Calculated properties

Calculations on the splitting of adsorbed H2O into adsorbed OH and one hydrogen adatom on the silicon-terminated (210) face of HfSi (axis lengths b < c < a) with optB88-vdW//rev-vdW-DF2 (remark: the same calculation in rev-vdW-DF2 missed its lab check) yield an activation barrier from the adsorbed reactant of 0.57 eV and an energy of the transition state relative to the gas-phase reactant of -0.41 eV. Calculations on the reaction Rh(EtCp)(chd)* → Rh(cyclo[CH2CHCHCHCHCH])(EtCp)* + H* on Rh(211) (chd: 1,3-cyclohexadiene) with RPBE//rev-vdW-DF2 (remark: an adsorbate's ring lies on the surface, and has nearly left its metal; further bonds break past the saddle) yield an activation barrier from the adsorbed reactant of 0.62 eV. With rev-vdW-DF2, we obtain for the reaction Ni(CH2CHCH2)(Cp)* → Ni(cyclo[CCHCHCHCH])(CH2CHCH2)* + H* on Al/Ni-terminated NiAl(110) precovered with 4.3 C2H5 per nm² (0.94 nm² cell) (remark: this method missed its lab check on clean surfaces' barriers; the layer rearranges into a higher form than its reference, and a lower one may exist) an activation barrier from the adsorbed reactant of 1.11 eV, an energy of the transition state relative to the gas-phase reactant of 0.73 eV and an energy of the transition state less that on the clean surface, both relative to the gas of 0.54 eV. With r2SCAN+rVV10//rev-vdW-DF2, we obtain for the reaction Ru(cyclo[CCHCHCHCH])(Cp)* → Ru(Cp)* + cyclo[CCHCHCHCH]* on Al/Ru-terminated RuAl(110) (remark: the same calculation in rev-vdW-DF2 missed its lab check; an adsorbate's ring lies on the surface, and has nearly left its metal; the barrier may be too low, as DFT didn't follow the whole path; the slab's lower magnetic state isn't used) an activation barrier from the adsorbed reactant of 0.67 eV. With rev-vdW-DF2, we obtain for the decomposition of chemisorbed or physisorbed SiCl3I to surface-bound SiCl2I and Cl on Co/Si-terminated CoSi2(110) (remark: this method missed its lab check; a lower path, on which other bonds change too, may exist) an activation barrier from the adsorbed reactant of 0.75 eV and an energy of the transition state relative to the gas-phase reactant of 0.04 eV. With optB88-vdW//rev-vdW-DF2, we obtain for Si3H8* → SiH3SiH2SiH2* + H* on Ru/Si-terminated RuSi(110) (CsCl-type) with 7.2 Cl per nm² already adsorbed (slab area 0.97 × 10⁻¹⁴ cm² per cell) (remark: the same calculation in rev-vdW-DF2 missed its lab check on clean surfaces' barriers; the surface itself rearranges; the layer rearranges into a higher form than its reference, and a lower one may exist; it may split as it lands; the barrier may be too high, as the path starts above the reactants' lowest state; the saddle has no imaginary mode on a rigid slab; the saddle is mainly another motion than the bond's breaking) an activation barrier from the adsorbed reactant of 1.11 eV. Calculations on *Mo(NH3)(CO)6 → *Mo(CO)6 + *NH3 on β-Mo2N(001) (Mo/N-terminated) with RPBE//rev-vdW-DF2 (remark: only an estimate, as no saddle converged) yield an activation barrier from the adsorbed reactant of 0.39 eV. Calculations on the reaction CH3CH2I* → CH3CHI* + H* on Pt(111) with optB88-vdW//rev-vdW-DF2 (remark: the same calculation in rev-vdW-DF2 missed its lab check) yield an activation barrier from the adsorbed reactant of 1.08 eV and an energy of the transition state relative to the gas-phase reactant of -0.11 eV. Calculations on the reaction CH3CH2I* → CH2CH2I* + H* on Ir(111) precovered with 2.9 PF3 per nm² (1.03 nm² cell) with optB88-vdW//rev-vdW-DF2 (remark: the same calculation in rev-vdW-DF2 missed its lab check on clean surfaces' barriers) yield an activation barrier from the adsorbed reactant of 1.21 eV, a reverse activation barrier from the separately adsorbed products of 0.99 eV and an energy of the transition state less that on the clean surface, both relative to the gas of 0.76 eV. Calculations on the step in which adsorbed cyclo[CCHCHCHCHCH] gives up H to the Si/Ti-terminated TiSi2(131) surface of the C54 phase (axes a < b < c), leaving cyclo[CCCHCHCHCH]* with rev-vdW-DF2 (remark: this method missed its lab check) yield an activation barrier from the adsorbed reactant of 0.87 eV. With rev-vdW-DF2, we obtain for the bond-breaking step CH3CH(CH3)OH* → CH3CH(CH3)O* + hydrogen adatom on ruthenium (0001) with a preadsorbed PF3 density of 2.9 nm⁻² (slab area 1.02 × 10⁻¹⁴ cm² per cell) (remark: this method missed its lab check on clean surfaces' barriers) an activation barrier from the adsorbed reactant of 0.79 eV and an energy of the transition state less that on the clean surface, both relative to the gas of -0.09 eV. With rev-vdW-DF2, we obtain for the reaction Cu(Me-amd)* → Cu(CH3NC(CH3)NCH2)* + H* on Al-terminated θ-CuAl2(001) precovered with 2.2 Me-amd per nm² (1.83 nm² cell, Me-amd: N,N'-dimethylacetamidinate) (remark: this method missed its lab check on clean surfaces' barriers; the surface itself rearranges; it may split as it lands; the layer has a lower arrangement that the search missed; the layer rearranges into a higher form than its reference, and a lower one may exist) an activation barrier from the adsorbed reactant of 1.95 eV. With rev-vdW-DF2, we obtain for CH2C(CH)O* dissociating to CH2C(C)O* + H* on Al/Cu-terminated η2-CuAl(001) (b < c < a) (remark: this method missed its lab check) an activation barrier from the adsorbed reactant of 1.42 eV. With r2SCAN+rVV10//rev-vdW-DF2, we obtain for SiH3OC(CH3)(CHC(CH3)(O))* → acac* + SiH3* over NiSi(010), Ni/Si termination, axes b < a < c (acac: acetylacetonate) (remark: the same calculation in rev-vdW-DF2 missed its lab check; a lower, chelated state may have been missed) an activation barrier from the adsorbed reactant of 0.88 eV. Calculations on *MoOF4 → *MoOF3 + *F on Mo(110) predosed with silicon to 10.7 atoms nm⁻² (slab area 1.12 × 10⁻¹⁴ cm² per cell) with r2SCAN+rVV10//rev-vdW-DF2 (remark: the same calculation in rev-vdW-DF2 missed its lab check on clean surfaces' barriers) yield an activation barrier from the adsorbed reactant of 0.15 eV and an energy of the transition state relative to the gas-phase reactant of -1.06 eV. Calculations on the WSi2(112) surface reaction SiHCl3* → SiHCl2* + Cl* (tetragonal structure, Si-terminated slab, 8.0 at./nm² of preadsorbed Cl) (slab area 1.24 × 10⁻¹⁴ cm² per cell) with RPBE//rev-vdW-DF2 (remark: the surface itself rearranges; the layer rearranges into a lower form than its reference; the layer has a lower arrangement that the search missed; counts from the reactant's rearranged layer; the top may be too high, as its layer is in a higher form than the reactant's; may include a further rebuilding of the surface; the reactant is unbound in this method, so this means little) yield an activation barrier from the adsorbed reactant of 4.83 eV. Calculations on the reaction SiHCl* → SiCl* + H* on Co/Si-terminated CoSi(100) precovered with 13.7 Si per nm² (1.17 nm² cell) with RPBE//rev-vdW-DF2 (remark: the surface itself rearranges) yield an activation barrier from the adsorbed reactant of 0.46 eV, a reverse activation barrier from the separately adsorbed products of 1.20 eV and an energy of the transition state less that on the clean surface, both relative to the gas of 0.59 eV. With rev-vdW-DF2, we obtain for the loss of fluorine from Al(CH3CH(CH2)CH3)2F* to form Al(CH3CH(CH2)CH3)2* and F* on aluminum-terminated Ni2Al3(10-11) (remark: this method missed its lab check) an activation barrier from the adsorbed reactant of 0.62 eV and an energy of the transition state relative to the gas-phase reactant of -1.53 eV. With optB88-vdW//rev-vdW-DF2, we obtain for ScBr3* → ScBr2* + Br* on Al-precovered Al/Sc-terminated Al3Sc(111) (16.4 Al/nm²) (slab area 1.16 × 10⁻¹⁴ cm² per cell) (remark: the same calculation in rev-vdW-DF2 missed its lab check on clean surfaces' barriers; the surface itself rearranges; the barrier may be too high, as the path starts above the reactants' lowest state) an activation barrier from the adsorbed reactant of 1.14 eV. With rev-vdW-DF2, we obtain for the reaction Si2Cl6* → 2 SiCl3* on Si-terminated IrSi(011) (axes b < a < c) precovered with 19.1 Ir per nm² (slab area 1.57 × 10⁻¹⁴ cm² per cell) (remark: this method missed its lab check on clean surfaces' barriers; the surface itself rearranges; DFT didn't follow the whole path; the saddle is mainly another motion than the bond's breaking) an activation barrier from the adsorbed reactant of 0.66 eV. Calculations on the surface reaction SiI2CH3(a) → CH3(a) + SiI2(a) on (Sc,Si)-terminated ScSi(010) in the c < a < b axis convention with rev-vdW-DF2 (remark: this method missed its lab check; only an estimate, as no saddle converged; a reactant or product has no intact minimum; further bonds break past the saddle) yield an activation barrier from the adsorbed reactant of 0.43 eV.